polar o-phase (Pca21) Hf0.5Zr0.5O2 (011) film with 8 layers of metal ions and vacuum on both sides, polar c axis, alternating Hf and Zr planes, 1×2 supercell, 1 OH⁻ adsorbed on the positive surface and 1 H⁺ on the negative surface per 75 Å² cell
functional: LDA on r²SCAN+rVV10 geometries
remark: not checked against measurements; sensitive to the arrangement of H
E_vac(P+ face) − E_vac(P− face): -0.13 eV